We ran LAK on r²SCAN geometries on an In atom (bonded to 5 O and 1 H; to 6 O without the defect; 2.01 Å from the defect) at an O vacancy with one H 3.6 Å away (charge -1; as H on metal; the missing O was bonded to 2 In and 1 Zn; the metals nearest to the vacant site are In at 1.6 Å, In at 2.1 Å, In at 2.2 Å, Zn at 2.6 Å and Zn at 3.1 Å) in a-InGaZnO (In:Ga:Zn = 3:1:1) (remark: such values missed their lab check, which had only other elements; a learned potential made the glass; it may ionize in a larger cell; metals trap two of the electrons, and in HSE06 such forms are almost never as stable as charge +1) and found that its quadrupole coupling C_Q of ¹¹⁵In is -170 MHz.

We ran r²SCAN+rVV10 on a normal C-O bond in the near-interface region of the SiO<sub>2</sub>/4H-SiC(1-100) stack (0.4 Å into the amorphous SiO2 from interface 1, total charge 0, reaction: C-O + H2 → C-H + H-O) (remark: one path at one site in one model; may include a change elsewhere in the stack; not checked against measurements) and found that its energy of the initial state relative to the neutral site alone and H2 in the gas is 0.19 eV, its energy of the transition state relative to the neutral site alone and H2 in the gas is 2.58 eV and its energy of the final state relative to the neutral site alone and H2 in the gas is -1.36 eV.

We ran optB88-vdW//rev-vdW-DF2 on the reaction SiH3Cl* → SiH3* + Cl* on Si-terminated tetragonal WSi2(112) precovered with 16.9 F per nm² (1.24 nm² cell) (remark: the same calculation in rev-vdW-DF2 missed its lab check on clean surfaces' barriers; the layer has a lower arrangement that the search missed; the surface itself rearranges; the layer rearranges into a higher form than its reference, and a lower one may exist; may include a further rebuilding of the surface; it binds differently on the clean surface) and found that its energy of the transition state less that on the clean surface, both relative to the gas is 3.74 eV.

We ran ωB97M(2) with measured sublimation enthalpies and rev-vdW-DF2's formation energy of the solid on the reaction 2 Ni(iPr-dad)2(g) + 6 Al(CH3)3(g) → Ni2Al3(s) + 3 AlH(CH3)2(g) + 12 CH3CCH(g) + 8 HCN(g) + 41/2 H2(g) (iPr-dad: 1,4-diisopropyl-1,4-diazabutadiene) (remark: the same calculation in ωB97M-V missed its lab check) and found that its reaction enthalpy at 298 K is 35.98 eV.

We ran DD-PBE0 on substitutional F at the O site in a-InGaZnO with In:Ga:Zn = 3:1:2 (site-averaged) (remark: a learned potential made the glass; not checked against measurements; a lower hop is often missed; one hop doesn't show how mobile it is; the sites that gave a value needn't be typical) and found that its lowest single-hop barrier (charge +1, F moves to another place) is 1.17 eV.

When the Y<sub>Al</sub>-C<sub>Al</sub> complex in sapphire (Al<sub>2</sub>O<sub>3</sub>) (lowest-energy structure taken separately for each charge) is calculated with r²SCAN (remark: not checked against measurements), the relaxation volume (charge +1, Fermi level at the valence band top) is 15.4 Å³, the relaxation volume (charge +1, Fermi level at the conduction band bottom) is 23.4 Å³, the slope of the formation energy with tensile biaxial strain in the (001) plane (charge +1, Fermi level at the valence band top) is -234 meV/%, the slope of the formation energy with tensile strain under uniaxial stress along [100] (charge +1, Fermi level at the valence band top, minimum over orientations) is -119 meV/% and the slope of the formation energy with tensile strain under uniaxial stress along [100] (charge +1, Fermi level at the valence band top, maximum over orientations) is -45 meV/%.

When an O atom (neighbours Ga at 1.77 Å (which has 4 O), Ga at 1.78 Å (4 O); 2.84 Å from the defect) at an O vacancy (charge +2; the missing O was bonded to 3 Ga; nearest metals Ga at 2.2 Å, Ga at 2.4 Å, Ga at 2.5 Å, Ga at 2.5 Å and Ga at 2.8 Å) in amorphous Ga-Zn-O with Ga:Zn = 5:1 (smeared by 1 eV, energy axis anchored to the peak position measured for ZnO) is calculated with r²SCAN with a full core hole (remark: such values missed their lab check; a learned potential made the glass; includes a lasting rearrangement of the glass), the peak energy of the O K-edge absorption (5th of 5 peaks) is 545.5 eV.

We ran rev-vdW-DF2 on CH2OH adsorbed on Ru(0001) precovered with 1.3 dmpd per nm² (1.59 nm² cell, dmpd: 2,4-dimethylpentadienyl) (remark: this method missed its lab check on clean surfaces; the clean surface's cell may differ in width) and found that its change in adsorption energy from the clean surface (positive if weaker) is 0.11 eV.

We ran r²SCAN with semicore states on an O atom (bonded to 3 Ga at 1.84 to 1.96 Å) (the lower in coupling of 2 such) in amorphous form of Ga<sub>2</sub>O<sub>3</sub> (no defects, quench #6) (remark: such values missed their lab check; a learned potential made the glass) and found that its quadrupole coupling C_Q of ¹⁷O is 5.85 MHz.

We ran DD-PBE0 on r²SCAN geometries on an extra Ir atom in amorphous SiO2 with one OH group to six Si (charge +1, Fermi level at mid-gap, mean over cells' lowest sites) (remark: not checked against measurements; the glass is a bond-switching model; the glass settled further in some cells; this method may prefer other sites) and found that its solution energy (against a free Ir atom) is -1.93 eV.

We ran ωB97M-V//ωB97X-D3(BJ) on the gas-phase ion-pair formation e⁻ + TeH(NEt2) → Te(NEt2)⁺ + H⁻ + e⁻ (remark: not checked against measurements; a ground state's spin is unsure; spin-contaminated) and found that its thermochemical threshold energy at 0 K is 9.06 eV.

We ran r²SCAN on a Zn atom (bonded to 4 O; 3.79 Å from the defect) at interstitial H (charge -1; as a hydroxyl; nearest metals Zn at 2.4 Å, Zn at 2.4 Å, Zn at 2.4 Å, Zn at 2.7 Å and Ga at 2.9 Å) in amorphous Ga-Zn-O with Ga:Zn = 1:2 (remark: such values missed their lab check; a learned potential made the glass; it may ionize in a larger cell; metals trap two of the electrons, and in HSE06 such forms are almost never as stable as charge +1; includes a lasting rearrangement of the glass) and found that its quadrupole coupling C_Q of ⁶⁷Zn is -10.5 MHz and its field-gradient asymmetry η is 0.84.

When W<sub>i</sub> in zinc blende GaAs (total magnetic moment 3 μB for q = +3 and 2 μB for q = +2) is calculated with DD-r²SCAN (remark: such values missed their lab check), the vertical emission energy if radiative (electron capture at charge +3) is 1.16 eV and the vertical photoionization energy (hole release from charge +3) is 0.19 eV.

When MgZnO<sub>2</sub> in space group Pmc2₁ with 3.12% Ga substitution on the Mg sublattice, 6.6×10²⁰ cm⁻³ (ordered alloy, periodically repeated neutral dopants, lattice constants fixed at the undoped r2SCAN values, no SOC) is calculated with TASK on r²SCAN geometries (remark: not checked against measurements), the dopant scattering potential for electrons (rms matrix element times cell volume, between states 0.56 Å⁻¹ apart and 0.78 eV from the band edge) is 140 eV Å³.

When gaseous GaF3(CO) (name: carbonyltrifluorogallium) is calculated with binary-encounter-Bethe (BEB) theory on Hartree-Fock orbitals with an ωB97M-V threshold (remark: not checked against measurements; its ionization threshold is unsure), the total electron-impact ionization cross section at 15 eV is 0.0546 Å².

We ran r²SCAN+rVV10 on r²SCAN geometries on (111) cleavage through a layer of substitutional Mo on Ir sites in Ir [Fm-3m] (molybdenum sheet concentration 3.91/nm², equivalent to 1 in every 4 primitive planar cells, neutral supercell, split at an interlayer distance of 2.22 Å) (remark: the same calculation in r2SCAN missed its lab check) and found that its change in the relaxed work of separation per Mo atom (its segregation energy from the crystal to the new surface, negative if it embrittles) is 0.32 eV and its relative change in the relaxed work of separation (from the pure crystal's) is 3.4 %.